- H₂PO₄⁻-assisted hydrolysis of the Si–N bond in SiF₃-NHSiH₃ (a silicon nitride cluster model) in aqueous solution, 3 further explicit waters, etchant at 1 mol/L, associative path: LC-ωPBE-D3(BJ)/SMD//B3LYP-D4 (remark: this method missed its lab check; the change with temperature is unreliable; ωB97M-V's Si-N barriers are far below those from measured etch rates) log₁₀(k_TST/s⁻¹) per bond (80 °C, [etchant] = 1 M) 5.4, log₁₀(k_TST/s⁻¹) per bond (160 °C, [etchant] = 1 M) 6.9
- aqueous-phase attack of the NH₂O⁻ ion that cleaves the Si–N bond of Si(NHSiH₃)₃-NH₂ (a cluster representing silicon nitride), 3 further explicit waters, etchant at 1 mol/L, associative path: ωB97M-V/C-PCM//B3LYP-D4 (remark: this method missed its lab check; the change with temperature is unreliable; a lower path may exist; ωB97M-V's Si-N barriers are far below those from measured etch rates) log₁₀(k_TST/s⁻¹) per bond (80 °C, [etchant] = 1 M) 1.4
- Si-N cleavage by F⁻(aq) + NH₄⁺(aq) in Si(OH)₃-N(SiH₃)₂ (SiN cluster model), 3 further explicit waters, etchant at 1 mol/L, its parts already together, associative path: ωB97M-V/C-PCM//B3LYP-D4 (remark: this method missed its lab check; the change with temperature is unreliable; ωB97M-V's Si-N barriers are far below those from measured etch rates) log10 of the Eyring rate constant per bond (s⁻¹) at 80 °C and 1 M preassociated etchant 3.2
- breaking of the Si-C bond in a cluster model of SiCN, Si(NH₂)₃-CH₂SiH₃, on reaction with HF in the aqueous phase, 3 further explicit waters, etchant at 1 mol/L, associative path: PBE0-D3(BJ)/SMD//B3LYP-D4 (remark: this method missed its lab check; the change with temperature is unreliable; probably overstates the barrier, as another protonated group would leave first) log₁₀(k_TST/s⁻¹) per bond (80 °C, [etchant] = 1 M) -5.8
- breaking of the Si-O bond in a cluster model of SiO₂, Si(OSiH₃)(OH)₂-OSiH₃, on reaction with HF in the aqueous phase, 3 further explicit waters, etchant at 1 mol/L, associative path: LC-ωPBE-D3(BJ)/SMD//B3LYP-D4 (remark: this method missed its lab check; the change with temperature is unreliable) log₁₀(k_TST/s⁻¹) per bond (80 °C, [etchant] = 1 M) 2.7
- Si(OSiH₃)(OH)₂-OSiH₃ + OH⁻ + N(CH₃)₄⁺ reaction (aqueous, Si-O cleavage, SiO₂ cluster model), 3 further explicit waters, etchant at 1 mol/L, its parts already together, associative path: PBE0-D3(BJ)/SMD//B3LYP-D4 (remark: this method missed its lab check; the change with temperature is unreliable) log10 of the Eyring rate constant per bond (s⁻¹) at 80 °C and 1 M preassociated etchant 3.2
- the aqueous cleavage of the Si-O bond of Si(OH)3-OAl(OH)2(H2O) (a cluster model of a silicate of Al) by HF2⁻, 3 further explicit waters, etchant at 1 mol/L, associative path: PBE0-D3(BJ)/SMD//B3LYP-D4 (remark: this method missed its lab check; the change with temperature is unreliable; the metal has fewer neighbors than in many solids, so may react far more easily than its film; the metal may hold too few waters; forms with a further bridge, which can be much lower, were left out) log₁₀(k_TST/s⁻¹) per bond (80 °C, [etchant] = 1 M) 4.3
- aqueous cleavage of the B-N bond of B(OH)2-NHBH2 (a cluster model of boron nitride) by F⁻, 3 further explicit waters, etchant at 1 mol/L, associative path: LC-ωPBE-D3(BJ)/SMD//B3LYP-D4 (remark: this method missed its lab check; the change with temperature is unreliable) log₁₀(k_TST/s⁻¹) per bond (80 °C, [etchant] = 1 M) -6.5
- aqueous cleavage of the Si-O bond of Si(CH2SiH3)(OH)2-OSiH3 (a cluster model of a low-k film or a silane's monolayer) by water, 3 further explicit waters, in pure water, associative path: LC-ωPBE-D3(BJ)/SMD//B3LYP-D4 (remark: this method missed its lab check; the change with temperature is unreliable) log10(k_Eyring/s⁻¹) per bond at 80 °C in pure water -3.9, log10(k_Eyring/s⁻¹) per bond at 160 °C in pure water -2.7
- Ge-Cl cleavage by OH⁻(aq) in Ge(OH)₃-Cl, 3 further explicit waters, etchant at 1 mol/L, associative path: PBE0-D3(BJ)/SMD//B3LYP-D4 (remark: this method missed its lab check; the change with temperature is unreliable) log₁₀(k_TST/s⁻¹) per bond (80 °C, [etchant] = 1 M) 6.8
- the aqueous cleavage of the Si-O bond of Si(OH)3-OSiH3 (a cluster model of SiO2) by HF with H3O⁺, 3 further explicit waters, etchant at 1 mol/L, its parts already together, associative path: r2SCAN-D4/SMD//B3LYP-D4 (remark: this method missed its lab check; the change with temperature is unreliable) log10 of the Eyring rate constant per bond (s⁻¹) at 80 °C and 1 M preassociated etchant 2.2
- reaction in which solvent water hydrolyzes the Hf–N bond of a Hf(OH)₃-NH₂ cluster mimicking an oxidized hafnium nitride surface, 3 further explicit waters, in pure water, hydrolysis: PBE0-D3(BJ)/SMD//B3LYP-D4 (remark: this method missed its lab check; the change with temperature is unreliable; the metal has fewer neighbors than in many solids, so may react far more easily than its film; the metal may hold too few waters; ωB97M-V's barriers on metals are below measured ones) log10(k_Eyring/s⁻¹) per bond at 80 °C in pure water 5.4, log10(k_Eyring/s⁻¹) per bond at 160 °C in pure water 6.7
- the aqueous cleavage of the Sn-O bond of Sn(OH)3-OSn(OH)3 (a cluster model of SnO2) by OH⁻, 1 further explicit water, etchant at 1 mol/L, hydrolysis: LC-ωPBE-D3(BJ)/SMD//B3LYP-D4 (remark: this method missed its lab check; the change with temperature is unreliable; the metal has fewer neighbors than in many solids, so may react far more easily than its film; the metal may hold too few waters; with so few waters the separated reactants lie too high, so the etchant seems too reactive; ωB97M-V's barriers on metals are below measured ones; forms with a further bridge, which can be much lower, were left out) log₁₀(k_TST/s⁻¹) per bond (80 °C, [etchant] = 1 M) 6.0
- rupture of the Si–N linkage of Si(NHSiH₃)₂F-NHSiH₃, a molecular model of silicon nitride, by HF together with H₃PO₄ in aqueous medium, 3 further explicit waters, etchant at 1 mol/L, its parts already together, associative path: PBE0-D3(BJ)/SMD//B3LYP-D4 (remark: this method missed its lab check; the change with temperature is unreliable; ωB97M-V's Si-N barriers are far below those from measured etch rates) log10 of the Eyring rate constant per bond (s⁻¹) at 80 °C and 1 M preassociated etchant 2.6, log10 of the Eyring rate constant per bond (s⁻¹) at 160 °C and 1 M preassociated etchant 4.7
- Si–C bond cleavage by HF in the low-k organosilicate cluster model Si(OSiH₃)(OH)₂-CH₃ in aqueous solution, 3 further explicit waters, etchant at 1 mol/L, associative path: PBE0-D3(BJ)/SMD//B3LYP-D4 (remark: this method missed its lab check; the change with temperature is unreliable) log₁₀(k_TST/s⁻¹) per bond (80 °C, [etchant] = 1 M) -12.5
- the aqueous cleavage of the Si-N bond of Si(NHSiH3)3-NH2 (a cluster model of silicon nitride) by water (helped by ethylenediamine), 3 further explicit waters, etchant at 1 mol/L, associative path: PBE0-D3(BJ)/SMD//B3LYP-D4 (remark: this method missed its lab check; the change with temperature is unreliable; ωB97M-V's Si-N barriers are far below those from measured etch rates) log₁₀(k_TST/s⁻¹) per bond (80 °C, [etchant] = 1 M) 2.5
- breaking of the Si-Ge bond in a cluster model of SiGe, SiH₂F-GeH₃, on reaction with HF in the aqueous phase, 3 further explicit waters, etchant at 1 mol/L, associative path: ωB97M-V/C-PCM//B3LYP-D4 (remark: this method missed its lab check; the change with temperature is unreliable; ωB97M-V's barriers for Ge and SiGe are far above those from measured etch rates) log₁₀(k_TST/s⁻¹) per bond (80 °C, [etchant] = 1 M) -0.7
- the aqueous cleavage of the B-O bond of B(OH)2-OSi(OH)3 (a cluster model of borosilicate glass) by F⁻ with NH4⁺, 3 further explicit waters, etchant at 1 mol/L, its parts already together, associative path: r2SCAN-D4/SMD//B3LYP-D4 (remark: this method missed its lab check; the change with temperature is unreliable) log10 of the Eyring rate constant per bond (s⁻¹) at 80 °C and 1 M preassociated etchant 4.0
- aqueous oxidation of the Si-Si bond of SiF-Si at a corner of a ten-atom cage cut from silicon and capped with H, as on a (111) face (a cluster model of silicon) by HO2⁻, 3 further explicit waters, etchant at 1 mol/L, multistep oxidation: ωB97M-V/C-PCM//B3LYP-D4 (remark: this method missed its lab check; the change with temperature is unreliable) log₁₀(k_TST/s⁻¹) per bond (80 °C, [etchant] = 1 M) 3.0
- aqueous cleavage of the Zn-O bond of Zn(OH)(H2O)2-OGa(OH)2(H2O) (a cluster model of an oxide of In, Ga, Zn or Sn, such as IGZO or ITO) by acid hydrolysis with H3O⁺, 3 further explicit waters, etchant at 1 mol/L, hydrolysis: LC-ωPBE-D3(BJ)/SMD//B3LYP-D4 (remark: this method missed its lab check; the change with temperature is unreliable; the metal has fewer neighbors than in many solids, so may react far more easily than its film; the metal may hold too few waters; ωB97M-V's barriers on metals are below measured ones; forms with a further bridge, which can be much lower, were left out) log₁₀(k_TST/s⁻¹) per bond (80 °C, [etchant] = 1 M) 10.3, log₁₀(k_TST/s⁻¹) per bond (160 °C, [etchant] = 1 M) 10.7
- breaking of the Al-O bond in a cluster model of Al₂O₃, AlF₂(H₂O)-OAl(OH)₂(H₂O), on reaction with HCl in the aqueous phase, 3 further explicit waters, etchant at 1 mol/L, its parts already together, a path on which the metal first binds the new group: r2SCAN-D4/SMD//B3LYP-D4 (remark: this method missed its lab check; the change with temperature is unreliable; the metal has fewer neighbors than in many solids, so may react far more easily than its film; the metal may hold too few waters; ωB97M-V's barriers on metals are below measured ones; forms with a further bridge, which can be much lower, were left out) log10 of the Eyring rate constant per bond (s⁻¹) at 80 °C and 1 M preassociated etchant 5.6
- acid hydrolysis of the Si–C bond in the low-k organosilicate cluster model Si(OH)F₂-CH₃ by aqueous H₃O⁺, 3 further explicit waters, etchant at 1 mol/L, associative path: LC-ωPBE-D3(BJ)/SMD//B3LYP-D4 (remark: this method missed its lab check; the change with temperature is unreliable; probably too high, as the hydronium must stay beside the bond) log₁₀(k_TST/s⁻¹) per bond (80 °C, [etchant] = 1 M) -16.6, log₁₀(k_TST/s⁻¹) per bond (160 °C, [etchant] = 1 M) -12.9
- breaking of the Si-Sn bond in a cluster model of SiGeSn, SiH₃-SnH₃, on reaction with HF in the aqueous phase, 3 further explicit waters, etchant at 1 mol/L, associative path: ωB97M-V/C-PCM//B3LYP-D4 (remark: this method missed its lab check; the change with temperature is unreliable; rough, as its top isn't a saddle) log₁₀(k_TST/s⁻¹) per bond (80 °C, [etchant] = 1 M) -1.4
- breaking of the Sn-O bond in a cluster model of SnO₂, Sn(OH)₃-OSn(OH)₃, on reaction with H₃PO₄ in the aqueous phase, 3 further explicit waters, etchant at 1 mol/L, a path on which the metal first binds the new group: r2SCAN-D4/SMD//B3LYP-D4 (remark: this method missed its lab check; the change with temperature is unreliable; rough, as its top isn't a saddle; the metal has fewer neighbors than in many solids, so may react far more easily than its film; the metal may hold too few waters; ωB97M-V's barriers on metals are below measured ones; forms with a further bridge, which can be much lower, were left out) log₁₀(k_TST/s⁻¹) per bond (80 °C, [etchant] = 1 M) 6.6, log₁₀(k_TST/s⁻¹) per bond (160 °C, [etchant] = 1 M) 7.7
- Si-N cleavage by F⁻(aq) + NH₄⁺(aq) in Si(NHSiH₃)₃-NH₂ (SiN cluster model), 3 further explicit waters, etchant at 1 mol/L, its parts already together, associative path: ωB97M-V/C-PCM//B3LYP-D4 (remark: this method missed its lab check; the change with temperature is unreliable; ωB97M-V's Si-N barriers are far below those from measured etch rates) log10 of the Eyring rate constant per bond (s⁻¹) at 80 °C and 1 M preassociated etchant 3.4
- hydrolysis of the Si–Ge bond in the SiGe cluster model SiH(GeH₃)₂-GeH₃ by H2O in aqueous solution, 3 further explicit waters, in pure water, associative path: PBE0-D3(BJ)/SMD//B3LYP-D4 (remark: this method missed its lab check; the change with temperature is unreliable; ωB97M-V's barriers for Ge and SiGe are far above those from measured etch rates) log10(k_Eyring/s⁻¹) per bond at 80 °C in pure water -6.2, log10(k_Eyring/s⁻¹) per bond at 160 °C in pure water -4.1
- the aqueous cleavage of the Ta-O bond of TaO(OH)2-OTaO(OH)2 (a cluster model of Ta2O5) by water, 3 further explicit waters, in pure water, hydrolysis: r2SCAN-D4/SMD//B3LYP-D4 (remark: this method missed its lab check; the change with temperature is unreliable; the metal has fewer neighbors than in many solids, so may react far more easily than its film; the metal may hold too few waters; ωB97M-V's barriers on metals are below measured ones; forms with a further bridge, which can be much lower, were left out) log10(k_Eyring/s⁻¹) per bond at 80 °C in pure water 3.5, log10(k_Eyring/s⁻¹) per bond at 160 °C in pure water 5.2
- H₂O₂-mediated oxidation of the Ge–Ge bond of GeH(GeH₃)(SiH₃)-GeH₃ (a molecular model of SiGe) in water, 3 further explicit waters, etchant at 1 mol/L, one-step oxidation: PBE0-D3(BJ)/SMD//B3LYP-D4 (remark: this method missed its lab check; the change with temperature is unreliable; B3LYP-D4 and ωB97M-V disagree, so the saddle may be misplaced; ωB97M-V's barriers for Ge and SiGe are far above those from measured etch rates) log₁₀(k_TST/s⁻¹) per bond (80 °C, [etchant] = 1 M) -11.9
- wet chemical oxidation of the Si-Si bond of SiH(SiH₃)₂-SiH₃ (Si cluster model) with aqueous H₂O₂, 3 further explicit waters, etchant at 1 mol/L, multistep oxidation: LC-ωPBE-D3(BJ)/SMD//B3LYP-D4 (remark: this method missed its lab check; the change with temperature is unreliable) log₁₀(k_TST/s⁻¹) per bond (80 °C, [etchant] = 1 M) -11.3
- breaking of the Si-O bond in a cluster model of SiO₂, Si(OH)₃-OSi(OH)₃, on reaction with OH⁻ in the aqueous phase, 1 further explicit water, etchant at 1 mol/L, associative path: PBE0-D3(BJ)/SMD//B3LYP-D4 (remark: this method missed its lab check; the change with temperature is unreliable; with so few waters the separated reactants lie too high, so the etchant seems too reactive) log₁₀(k_TST/s⁻¹) per bond (80 °C, [etchant] = 1 M) 4.1
- the aqueous cleavage of the B-O bond of B(OH)2-OSi(OH)3 (a cluster model of borosilicate glass) by water (helped by H2SO4), 3 further explicit waters, etchant at 1 mol/L, its parts already together, associative path: ωB97M-V/C-PCM//B3LYP-D4 (remark: this method missed its lab check; the change with temperature is unreliable) log10 of the Eyring rate constant per bond (s⁻¹) at 80 °C and 1 M preassociated etchant 1.5, log10 of the Eyring rate constant per bond (s⁻¹) at 160 °C and 1 M preassociated etchant 1.6
- the aqueous cleavage of the Si-N bond of Si(NH2)3-N(SiH3)2 (a cluster model of silicon nitride) by water (helped by F⁻), 3 further explicit waters, etchant at 1 mol/L, associative path: ωB97M-V/C-PCM//B3LYP-D4 (remark: this method missed its lab check; the change with temperature is unreliable; ωB97M-V's Si-N barriers are far below those from measured etch rates) log₁₀(k_TST/s⁻¹) per bond (80 °C, [etchant] = 1 M) -4.4